DFT results

half-Heusler HfIrSb, start: r²SCAN by G₀W₀@r²SCAN -> smallest direct energy gap from single-shot GW with r²SCAN orbitals and eigenvalues 1.50 eV, ΔE_g (direct minus fundamental, G0W0 from r²SCAN) 0.00 eV
Cu2HgSiS4 (I-42m, no. 121) by HSE06 with spin-orbit coupling -> difference between the direct and fundamental band gaps (HSE06+SOC) 0.00 eV, spin–orbit lowering of the HSE06 gap E_g 0.03 eV